Computed values

Calculations on a Ga atom (bonded to 4 O at 1.83 to 1.85 Å) in InGaZnO4 in the amorphous state (defect-free, melt-quenched sample 6) with LAK on r²SCAN geometries (remark: such values missed their lab check; a learned potential made the glass) yield a NQCC C_Q for Ga-71 of 12.5 MHz.